Ag8Li (P-3m1) / vdW-DF-cx / density of states within about 0.2 eV of the Fermi level: 0.277 states/eV per atom
Cs$_{2}$Cu$_{2}$CrTe$_{4}$ (C2/m, No. 12) / HSE06 / density of states within about 0.2 eV of the Fermi level: 0.240 states/eV per atom / spin polarisation near the Fermi level: 11.24 % / largest spin moment on one atom: 3.479 μB
Zr$_{2}$Pt$_{6}$B (Fm-3m, No. 225) / GAM / density of states within about 0.2 eV of the Fermi level: 1.158 states/eV per atom
Ba$_{2}$ScAuSe$_{6}$ (Fm-3m, No. 225) / MS-PBEl / density of states within about 0.2 eV of the Fermi level: 0.623 states/eV per atom